Simulation summary

Q: What does BEEF-vdW give for a (111) film of TiAl3 (about 11 Å thick, with Co for the outermost Al)?
A: The work function is 4.25 eV.

Task: estimate the PBEsol result for Co$_3$Rh$_2$Ru$_2$ (11$\bar{2}$0) (R3m) (5.2 Å film).
Answer: work function 4.62 eV

Q: What does PBEsol give for Sn$_2$Sr$_5$ (001) (C2/c) (12.6 Å film)?
A: The work function is 3.10 eV.

Q: What does r2SCAN+SOC give for PdMo$_2$Hf$_3$ (010) (Cmmm) (13.7 Å film)?
A: The work function is 4.51 eV.

Q: What does r2SCAN give for a (110) film of RuCuZn2 (about 8 Å thick)?
A: The work function is 4.64 eV.

Q: What does r2SCAN give for a (010) film of AgAuCuSn (about 9 Å thick (on the ordered crystal's own axes))?
A: The work function is 4.50 eV.

Task: estimate the HSE06 result for the (001) surface of FeCoNi3 (Cmcm) (5.2 Å film) (remark: doubtful: the run may have ended in a false, metastable or unconverged electronic or spin state).
Answer: work function 4.44 eV

Q: What does LDA give for AlCuRhSc (110) (F$\bar{4}$3m) (8.7 Å film)?
A: The work function is 4.16 eV.